Simulation summary

We ran r2SCAN+rVV10 on tetragonal KTlTe2 in No. 140 and found that its density ρ is 6.04 g/cm3, its energy above the convex hull of competing phases is 6 meV/atom and its atomisation energy per atom is 2.73 eV per atom.
When Lu6NiCu5Si6 in P-62m is calculated with r2SCAN, the density ρ is 8.51 g/cm3, the energy above the convex hull of competing phases is 8 meV/atom, the atomisation energy per atom is 5.05 eV per atom and the total density of states (TDOS) at EF is 0.17 per eV per atom.
We ran r2SCAN+rVV10 on YAgHg in Pmmm and found that its density ρ is 9.83 g/cm3, its atomisation energy per atom is 3.17 eV per atom and its total density of states (TDOS) at EF is 0.49 per eV per atom.
When BaB8O6 in C2/m is calculated with r2SCAN, the density ρ is 3.19 g/cm3, the energy above the convex hull of competing phases is 275 meV/atom and the atomisation energy per atom is 6.29 eV per atom.
We ran r2SCAN on orthorhombic Lu2W3O12 in No. 60 and found that its density ρ is 5.29 g/cm3, its energy above the convex hull of competing phases is -5 meV/atom and its atomisation energy per atom is 6.75 eV per atom.
We ran r2SCAN on YSn4As5 in I4/m and found that its density ρ is 6.42 g/cm3, its energy above the convex hull of competing phases is 114 meV/atom, its atomisation energy per atom is 3.46 eV per atom and its total density of states (TDOS) at EF is 0.33 per eV per atom.
We ran r2SCAN on BaIr2AsP in P31 and found that its density ρ is 10.11 g/cm3, its energy above the convex hull of competing phases is 28 meV/atom and its atomisation energy per atom is 5.36 eV per atom.
We ran PBE on orthorhombic PaRhGa2 in No. 63 and found that its density ρ is 10.71 g/cm3, its energy above the convex hull of competing phases is 35 meV/atom, its atomisation energy per atom is 5.13 eV per atom and its total density of states (TDOS) at EF is 0.50 per eV per atom.
When rhombohedral SnF3 in No. 148 is calculated with r2SCAN, the density ρ is 4.29 g/cm3, the energy above the convex hull of competing phases is 29 meV/atom and the atomisation energy per atom is 4.05 eV per atom.
We ran r2SCAN on tetragonal ZrV2H6 in No. 139 and found that its density ρ is 4.94 g/cm3, its energy above the convex hull of competing phases is 12 meV/atom, its atomisation energy per atom is 3.61 eV per atom and its total density of states (TDOS) at EF is 0.30 per eV per atom.
We ran r2SCAN on hexagonal TiH in No. 194 and found that its density ρ is 4.38 g/cm3, its atomisation energy per atom is 3.82 eV per atom and its total density of states (TDOS) at EF is 0.842 per eV per atom.
When hexagonal BaBr2 in No. 174 is calculated with r2SCAN+rVV10, the density ρ is 4.92 g/cm3, the energy above the convex hull of competing phases is 8 meV/atom and the atomisation energy per atom is 4.28 eV per atom. Measurements on BaBr2 (C23, Pnma) find a density of 4.781 g/cm³. Measurements on BaBr2 (Pnma) find a cohesive energy of 4.04 eV per atom (heats of formation).
We ran r2SCAN on rhombohedral TlInTe2 in No. 166 and found that its density ρ is 7.26 g/cm3, its energy above the convex hull of competing phases is 80 meV/atom, its atomisation energy per atom is 2.67 eV per atom and its total density of states (TDOS) at EF is 0.09 per eV per atom.
When rhombohedral TlSnCl3 in No. 161 is calculated with r2SCAN, the density ρ is 4.13 g/cm3, the energy above the convex hull of competing phases is 35 meV/atom and the atomisation energy per atom is 2.99 eV per atom.
When AgTcO3 in Pm-3m is calculated with r2SCAN, the density ρ is 7.35 g/cm3, the energy above the convex hull of competing phases is 144 meV/atom, the atomisation energy per atom is 4.62 eV per atom and the total density of states (TDOS) at EF is 0.27 per eV per atom.
When rhombohedral HgTi(BO3)2 in No. 148 is calculated with r2SCAN+D4, the density ρ is 5.87 g/cm3 and the energy above the convex hull of competing phases is 12 meV/atom.
When tetragonal YPt3Ge in No. 99 is calculated with r2SCAN, the density ρ is 13.21 g/cm3 and the total density of states (TDOS) at EF is 0.39 per eV per atom.
When perovskite MnTiO3 is calculated with r2SCAN+U, the density ρ is 4.83 g/cm3 and the energy above the convex hull of competing phases is 51 meV/atom. Experimentally, MnTiO3 (pyrophanite, R-3) has a density of 4.54 g/cm³.
We ran r2SCAN on hexagonal Rb4BaW3O12 in No. 173 and found that its density ρ is 4.63 g/cm3, its energy above the convex hull of competing phases is 25 meV/atom and its atomisation energy per atom is 5.64 eV per atom.
When cubic BeP2N4 in No. 227 is calculated with r2SCAN, the density ρ is 3.98 g/cm3, the energy above the convex hull of competing phases is 259 meV/atom and the atomisation energy per atom is 4.84 eV per atom.
When zinc-blende AlN is calculated with r2SCAN, the density ρ is 3.26 g/cm3, the energy above the convex hull of competing phases is 24 meV/atom and the atomisation energy per atom is 5.80 eV per atom. When AlN (P63mc) is measured, the cohesive energy is 5.76 eV per atom (heats of formation). When AlN (wurtzite, P63mc) is measured, the density is 3.2 g/cm³ (technical-grade ceramic, approximate guide value).
When Zr2CoIrBi2 in I-42d is calculated with r2SCAN+rVV10, the density ρ is 11.30 g/cm3, the energy above the convex hull of competing phases is 16 meV/atom and the atomisation energy per atom is 5.53 eV per atom.
When trigonal LiPbGaF6 in No. 163 is calculated with r2SCAN, the density ρ is 5.43 g/cm3, the energy above the convex hull of competing phases is -1 meV/atom and the atomisation energy per atom is 4.27 eV per atom.
We ran r2SCAN on rock-salt CaTe in Fm-3m and found that its density ρ is 4.28 g/cm3 and its atomisation energy per atom is 4.10 eV per atom. Measurements on it find a density of 4.33 g/cm³ (B1) and a cohesive energy of 662 kJ/mol (heats of formation).
We ran r2SCAN on cubic Ir4HgP12 in No. 204 and found that its density ρ is 8.36 g/cm3, its energy above the convex hull of competing phases is 70 meV/atom, its atomisation energy per atom is 4.73 eV per atom and its total density of states (TDOS) at EF is 0.01 per eV per atom.
When cubic PbO in No. 225 is calculated with HSE06, the density ρ is 10.49 g/cm3 and the energy above the convex hull of competing phases is 298 meV/atom. When PbO (phase not stated) is measured, the density is 9.53 g/cm³ (specific gravity; yellow lead oxide, sold as litharge).
We ran r2SCAN on PtZnGe in Pnma and found that its density ρ is 11.38 g/cm3, its atomisation energy per atom is 3.98 eV per atom and its total density of states (TDOS) at EF is 0.34 per eV per atom.
When orthorhombic Li2VO2N in No. 36 is calculated with r2SCAN+rVV10, the density ρ is 2.90 g/cm3 and the atomisation energy per atom is 5.16 eV per atom.
When NaCaIBr2 in Cmcm is calculated with r2SCAN, the density ρ is 3.59 g/cm3, the energy above the convex hull of competing phases is 38 meV/atom and the atomisation energy per atom is 3.36 eV per atom.
We ran r2SCAN on tetragonal LiBF4 in No. 141 and found that its density ρ is 2.72 g/cm3, its energy above the convex hull of competing phases is 31 meV/atom and its atomisation energy per atom is 5.02 eV per atom. Measurements on LiBF4 (orthorhombic) find a density of 1.967 g/cm³.
When C15 YRh2 is calculated with r2SCAN, the density ρ is 9.28 g/cm3, the energy above the convex hull of competing phases is -83 meV/atom, the atomisation energy per atom is 5.77 eV per atom and the total density of states (TDOS) at EF is 0.48 per eV per atom.
When cubic CsKMg2F6 in No. 225 is calculated with r2SCAN, the density ρ is 4.03 g/cm3, the energy above the convex hull of competing phases is 43 meV/atom and the atomisation energy per atom is 4.52 eV per atom.